First-principles data

Compound; Space group; Method; Result; observed
Y2MgIrO6; No. 14; HSE06; calculated E_gap 1.54 eV; -
Li2SeO3; No. 2; r2SCAN+rVV10; formation enthalpy -1.73 eV/atom; Li2SeO3 (phase not stated): formation enthalpy -1031.8 kJ/mol, or -1.7823 eV/atom (298 K, solution calorimetry)
HgGa2SnCl8; No. 166; r2SCAN+rVV10; calculated smallest direct gap including spin–orbit coupling (SOC) 2.48 eV; -
C20H15NO; No. 2; r2SCAN+rVV10; "C 2p electron count per atom (filled states) 2.8; DOS-weighted average of E − E_VBM over occupied C 2p states -5.24 eV; H 1s electron count per atom (filled states) 0.7; DOS-weighted average of E − E_VBM over occupied H 1s states -6.23 eV; O 2p electron count per atom (filled states) 4.6; DOS-weighted average of E − E_VBM over occupied O 2p states -3.57 eV"; -
Na2TlNbBr8; No. 2; r2SCAN+rVV10; "electric field gradient V_zz at Na 0.73 ×10²¹ V/m²; electric field gradient asymmetry η at the sodium nucleus 0.55; magnitude of the Na quadrupole coupling constant 1.83 MHz; highest pure quadrupole resonance frequency of sodium 0.962 MHz; electric field gradient V_zz at Tl -20.3 ×10²¹ V/m²; electric field gradient asymmetry η at the thallium nucleus 0.48"; -
HfSnGe2O7; No. 5; r2SCAN; "mean Hf Bader volume 10.3 Å^3; mean Sn Bader volume 19.5 Å^3; mean Ge Bader volume 7.7 Å^3; mean O Bader volume 14.8 Å^3"; -
Sr3ZrV2O9; C2; r2SCAN+U; "energy above the ground-state hull 20 meV/atom; volumetric mass density 5.37 g/cm3"; -
UCoGe; No. 62; r2SCAN; "Ge 4s electron count per atom (filled states) 1.2; E_F-referenced center of mass of the occupied Ge 4s partial DOS -8.84 eV; Ge 4p electron count per atom (filled states) 2.8; E_F-referenced center of mass of the occupied Ge 4p partial DOS -2.81 eV"; -
RhAsCl2; No. 156; r2SCAN+rVV10; calculated E_gap 1.62 eV; -
V3Mo2Cr; No. 65; r2SCAN; volume 13.8 Å3/atom; -
CsZnI3; No. 36; r2SCAN+rVV10; "m_e* along a 0.25 m0; electron m* (∥ b) 0.42 m0; effective mass of electrons along the crystallographic c axis 1.2 m0"; -
CsRbHgF6; No. 156; r2SCAN; "Cs 5p electron count per atom (filled states) 5.9; DOS-weighted average of E − E_VBM over occupied Cs 5p states -4.35 eV; Rb 4p electron count per atom (filled states) 6.0; DOS-weighted average of E − E_VBM over occupied Rb 4p states -7.30 eV; Hg 5d electron count per atom (filled states) 9.3; DOS-weighted average of E − E_VBM over occupied Hg 5d states -5.50 eV"; -
C16H17NO4SZn; No. 4; r2SCAN+rVV10; formation enthalpy -0.26 eV/atom; -
Y6Zn5Sn; No. 65; r2SCAN; "average net Bader charge per Y atom 1.48 e; average net Bader charge per Zn atom -1.40 e; average net Bader charge per Sn atom -1.87 e"; -
Ti10Ge3As3; No. 189; r2SCAN; "modulus of elasticity in shear 64.3 GPa; Young's modulus 167 GPa; ν 0.30; volumetric mass density 6.01 g/cm3; bulk modulus 138 GPa; universal anisotropy index (5G_V/G_R + K_V/K_R − 6) 0.57"; -
RbW2MoO8; No. 164; r2SCAN+U; net magnetization 0.00 μB/atom; -
Cs3AlGe2O7; No. 15; r2SCAN; "electric field gradient V_zz at Al 0.146 ×10²¹ V/m²; electric field gradient asymmetry η at the aluminum nucleus 0.20; magnitude of the Al quadrupole coupling constant 0.518 MHz; highest pure quadrupole resonance frequency of aluminum 0.154 MHz; electric field gradient V_zz at Ge -9.03 ×10²¹ V/m²; electric field gradient asymmetry η at the germanium nucleus 0.54"; -
RbKGeSe2S; No. 12; r2SCAN+rVV10 shifted to the HSE06 gap; "RI at 589 nm (along b) 1.99; refractive index n at 63° from [100] (λ = 589 nm) 2.15; principal index of refraction at λ = 589 nm with vibration direction 26° from c 2.21"; -
Ca2Pd4AlSi3; No. 115; r2SCAN; "Pd 4d electron count per atom (filled states) 9.3; E_F-referenced center of mass of the occupied Pd 4d partial DOS -4.01 eV; Al 3p electron count per atom (filled states) 2.3; E_F-referenced center of mass of the occupied Al 3p partial DOS -3.34 eV; Si 3p electron count per atom (filled states) 3.1; E_F-referenced center of mass of the occupied Si 3p partial DOS -3.30 eV"; -
C13H12O6; P21; r2SCAN+rVV10; "energy above the ground-state hull 266 meV/atom; cohesive energy of the solid 5.04 eV/atom; volumetric mass density 1.60 g/cm3"; -
Nb2RuGa3; No. 194; r2SCAN; "Ga–Ga nearest-neighbor distance 2.50 Å; Ru–Ga nearest-neighbor distance 2.52 Å; Nb–Nb nearest-neighbor distance 2.89 Å"; -
Rb2HfBr4Cl2; C2/m; r2SCAN+rVV10; VB1–VB2 splitting 0.16 eV; -
CsRb2NbTe4; No. 121; r2SCAN+rVV10; volume 43.3 Å3/atom; -
full-Heusler Co2MnSi; -; r2SCAN; "Co 3d electron count per atom (filled states) 8.0; E_F-referenced center of mass of the occupied Co 3d partial DOS -2.21 eV; Mn 3d electron count per atom (filled states) 5.8; E_F-referenced center of mass of the occupied Mn 3d partial DOS -2.50 eV; Si 3p electron count per atom (filled states) 3.2; E_F-referenced center of mass of the occupied Si 3p partial DOS -4.77 eV"; -
Sc6C2NS2; C2/m; r2SCAN; "ε_2^inter(0.5 eV) 22; ε_2^inter(0.75 eV) 16; ε_2^inter(1 eV) 8.9; ε_2^inter(1.25 eV) 4.6; ε_2^inter(1.5 eV) 3.6; ε_2^inter(2 eV) 7.7"; -
HfIn; No. 12; r2SCAN; "volume-normalised absorption cross-section of a small spherical particle in water over 400–700 nm 12 μm²/μm³; volume-normalised absorption cross-section of a small spherical particle in water over 700–1350 nm 4.7 μm²/μm³"; -
LiMnNiGe; No. 216; r2SCAN; "ε_2^inter(0.5 eV) 21; ε_2^inter(0.75 eV) 7.8; ε_2^inter(1 eV) 3.2; ε_2^inter(1.25 eV) 2.1; ε_2^inter(1.5 eV) 8.7; ε_2^inter(2 eV) 11"; -
Sr6ScAl(BO3)6; No. 148; r2SCAN; "elastic modulus c11 159 GPa; elastic modulus c12 53.6 GPa; elastic modulus c13 63.1 GPa; elastic modulus c33 232 GPa; elastic modulus c44 53.2 GPa; elastic modulus c14 1.2 GPa"; -
C16H12N2O4PbS; P-1; HSE06; "calculated direct gap E_g^dir 3.11 eV; bandgap calculated with spin–orbit coupling (SOC) 3.08 eV; calculated smallest direct gap including spin–orbit coupling (SOC) 3.11 eV"; -
Y2PdAu; P21/m; r2SCAN; "Y–Pd nearest-neighbor distance 2.92 Å; Pd–Au nearest-neighbor distance 2.93 Å; Y–Au nearest-neighbor distance 2.97 Å"; -
SrCaRu; No. 12; r2SCAN+rVV10; "Sr 4d partial density of states at the Fermi level per eV per Sr atom 0.55; Ca 3d partial density of states at the Fermi level per eV per Ca atom 0.39; Ru 4d partial density of states at the Fermi level per eV per Ru atom 0.82"; -
SrPt3P; Cmcm; r2SCAN; "ε_2^inter(3 eV) 12; ε_2^inter(5 eV) 6.0"; -